DFT results

At the HSE06 on r2SCAN+rVV10 geometries level, polar orthorhombic (Pca21) Hf0.5Zr0.5O2 with Be on 3.12% of the cation sites and compensating vacancies on 1.56% of the O sites ((001) film at -2% biaxial strain, one quasi-random Zr16Hf15BeO63 cell, uniform polarization reversal with oxygen crossing the cation planes, through Pbcm) shows a calculated electronic band gap (at the transition state) of 5.24 eV.